Compound & System & Theory & Remark & Result \\
\hline
m-zirconium(IV) oxide & pair made of a Ga-on-Zr substitution and a N-on-O substitution (Ga$_{\mathrm{Zr}}$–N$_{\mathrm{O}}$), charge +3, spin 1/2, on the O site with 3 Zr at a mean 2.09 Å, about C1 symmetry, nucleus: O with 1 N at 1.35 Å and 2 Zr at 2.19 to 2.31 Å, 1.35 Å from the atom with the most spin & hybrid DFT (HSE06) & - & p-projected spin magnetization within the atom's PAW sphere 0.085 electrons \\
step SiH$_3$Cl* → SiH$_3$* + Cl* on EtCp-precovered CoSi(100) (Co/Si termination, 1.9 EtCp nm⁻²) & slab area 1.56 × 10⁻¹⁴ cm² per cell & rev-vdW-DF2 & this method missed its lab check on clean surfaces' barriers; the clean surface's value is doubtful; the clean surface's cell may differ in width & coverage-induced shift of the transition-state energy from its clean-surface value, both relative to the gas phase -0.11 eV \\
amorphous SiO$_2$ with 4.1 OH groups per square nanometer & reaction O-SiMe2(NMe2)* + H2O → O-SiMe2(OH)* + HNMe2 (co-reactant's ligand exchange; following O-H* + SiMe2(NMe2)2 → O-SiMe2(NMe2)* + HNMe2; the grafted Si is bonded to one O of the surface), slab model with a 1.45 nm² lateral cell & RPBE//r²SCAN+rVV10 & r2SCAN+rVV10 missed its lab check on barriers; a higher saddle may lie on the way; one patch of a glass that a learned potential made; the saddle covers only a later part of the step & activation energy (largest minimum-to-saddle rise) 1.19 eV; ΔE‡ measured from the infinitely separated reactants 0.85 eV \\
C-doped m-Hf$_{0.5}$Zr$_{0.5}$O$_2$ (P21/c), 3.12% of anion sites substituted, with 3.12% compensating O vacancies & stress-free, Hf$_{16}$Zr$_{16}$C$_2$O$_{60}$ SQS supercell, one configuration & r²SCAN+rVV10 & - & monoclinic β angle 99.4 degrees; unit-cell volume per cation site 34.88 Å³ \\
V_P near the interface of an Al$_2$O$_3$ layer on the In-terminated InP(001) surface & interface 1 (Al$_2$O$_3$ on the upper cation-terminated (001) face of InP), 2.0 Å into InP, bonded to 4 In & TASK & one site in one model; includes a wider rearrangement of the stack; not converged with the cell's size; a charge may be bound only by the small cell; the same calculation in HSE06 missed its lab check & Hubbard U of the defect level, U_eff, with q = 0 as the middle charge state 0.22 eV \\
amorphous Si2N2O with 1.7 NH2, 3.4 OH and 3.4 NH per nm² & etch step (*N)(*O)2Si(NH2) + HF(g) + NH3(g) → (*O)2SiF(NH2) + *NH + NH3(g) (HF breaking the Si-N back bond, with NH3 as the proton's relay), at the Si that starts bonded to O at 1.63, O at 1.64, N at 1.71 and N at 1.72 Å, whose 1.72 Å bond breaks, 1.18 nm² cell & rev-vdW-DF2//r²SCAN+rVV10 & r2SCAN+rVV10 missed its lab check on barriers; a higher saddle may lie on the way; its edge-sharing tetrahedra may be unusually reactive; one patch of a glass that a learned potential made; one site of one small amorphous model; the surface is metastable, as it has a lower form & transition-state energy minus the sum of the isolated reactant energies -0.33 eV; E$_a$,rev (from an intermediate) 0.99 eV \\
amorphous In$_2$O$_3$ & O atom (of a hydroxyl; neighbours In at 2.23 Å (which has 5 O), In at 2.31 Å (5 O), In at 2.38 Å (5 O); H at 0.980 Å; 0.98 Å from the defect) at interstitial H (charge +1; as a hydroxyl; nearest metals In at 2.6 Å, In at 2.7 Å, In at 2.8 Å, In at 2.9 Å and In at 2.9 Å) & LAK ΔSCF on r²SCAN geometries & a learned potential made the glass; without the cell's charged background, about 0.2 eV higher per unit of positive charge & ΔE$_B$(O 1s) with respect to the pristine-film O average 1.74 eV \\
thermal ALD of Rh on Rh(211) using CpRh(butadiene) followed by O$_3$ & doses: 10 Pa for 2 s then 100 Pa for 10 s, with 5 s purges & a mean-field microkinetic model on RPBE//rev-vdW-DF2 (worse than guessing on published processes) & this model missed its lab check; every site acts as a step edge in the model; the precursor already loosens a ligand as it lands; the model has no sink for the precursor's carbon, so any that stays limits growth; crowding rests on a rough rule; saturation is unsure, as dense layers rebuild the surface; self-limited growth & net growth per cycle of rhodium at a deposition temperature of 300 °C 3.3 atoms/nm² \\